DFT results

crystal, symmetry, case, method, remark, result, measured
cubic perovskite barium stannate, -, -1.5% [001] uniaxial strain, PBE, -, density 6.944 g/cm³; mean distance to the nearest neighbour 2.253 Å; shortest distance from Sn to its first shell of neighbours 2.061 Å; longest distance from Sn to its first shell of neighbours 2.100 Å; mean transverse strain 0.352 %, unstrained BaSnO3 (Pm-3m): density 7.238 g/cm³
ordered PtSi₀.₅Ge₀.₅, #26, -, r2SCAN, doubtful: it includes the strain energy of another functional's geometry, energy of formation -0.6 eV/atom, -